Calculated properties

According to HSE06 on r2SCAN geometries, AlN (P63mc) at a doping level of 1.3×10²¹ cm⁻³ (2.78% substitution of N by P) (periodic charge-neutral doping, pristine r2SCAN lattice constants, SOC not included) (remark: not checked against measurements) has an rms electron–defect scattering matrix element of the dopant multiplied by supercell volume Ω, for q = 0.63 Å⁻¹ at 0.80 eV from the conduction band edge of 60 eV Å³. According to TASK on r2SCAN geometries, BAs (F-43m) with 3.12% of the B atoms replaced by Ge (1.1×10²¹ cm⁻³) (periodic charge-neutral doping, pristine r2SCAN lattice constants, SOC not included) (remark: not checked against measurements) has an rms electron–defect scattering matrix element of the dopant multiplied by supercell volume Ω, for q = 0.66 Å⁻¹ at 0.01 eV from the conduction band edge of 13 eV Å³. At the r²SCAN level, In2O3 (Ia-3) with H on 1.04% of the O sites (4.8×10²⁰ cm⁻³) (periodic array of neutral dopants, at the undoped r2SCAN lattice, no spin-orbit coupling) (remark: not checked against measurements) shows an rms electron–defect scattering matrix element of the dopant multiplied by supercell volume Ω, for q = 0.54 Å⁻¹ at 0.99 eV from the conduction band edge of 160 eV Å³. At the LAK on r2SCAN geometries level, InAlP<sub>2</sub> (P-4m2) with S replacing 3.12% of the P atoms, i.e. 6.8×10²⁰ S atoms per cm³ (non-SOC calculation, ordered alloy host at its undoped r2SCAN lattice constants, periodic neutral impurity array) (remark: not checked against measurements) shows an rms electron–defect scattering matrix element of the dopant multiplied by supercell volume Ω, for q = 1.11 Å⁻¹ at 0.14 eV from the conduction band edge of 64 eV Å³. At the TASK on r2SCAN+rVV10 geometries level, 2H-WSe2 (P63/mmc) with O on 6.25% of the Se sites (2.0×10²¹ cm⁻³) (bulk layered crystal, periodic array of neutral dopants, at the undoped r2SCAN+rVV10 lattice, no spin-orbit coupling) (remark: not checked against measurements) shows an rms electron–defect scattering matrix element of the dopant multiplied by supercell volume Ω, for q = 1.10 Å⁻¹ at 0.03 eV from the conduction band edge of 30 eV Å³. At the TASK on r2SCAN geometries level, As-substituted Si<sub>3</sub>Ge (P-4m2, 1.04% of Si atoms replaced, dopant density 3.8×10²⁰ cm⁻³) (chemically ordered alloy, neutral supercell dopants, site coordinated by 2 Si + 2 Ge, host r2SCAN lattice constants, mm2 site symmetry, SOC neglected) (remark: not checked against measurements; another form is close in energy, and other methods may prefer it) shows an rms electron–defect scattering matrix element of the dopant multiplied by supercell volume Ω, for q = 0.57 Å⁻¹ at 0.21 eV from the conduction band edge of 19 eV Å³. According to LAK on r2SCAN geometries, BP (F-43m) with C on 6.25% of the B sites (2.7×10²¹ cm⁻³) (periodic array of neutral dopants, at the undoped r2SCAN lattice, no spin-orbit coupling) (remark: not checked against measurements) has an rms electron–defect scattering matrix element of the dopant multiplied by supercell volume Ω, for q = 1.39 Å⁻¹ at 0.10 eV from the conduction band edge of 65 eV Å³. According to HSE06 on r2SCAN geometries, InP (F-43m) with Sb on 6.25% of the P sites (1.2×10²¹ cm⁻³) (periodic array of neutral dopants, at the undoped r2SCAN+rVV10 lattice, no spin-orbit coupling) (remark: not checked against measurements) has an rms electron–defect scattering matrix element of the dopant multiplied by supercell volume Ω, for q = 1.07 Å⁻¹ at 0.81 eV from the conduction band edge of 46 eV Å³.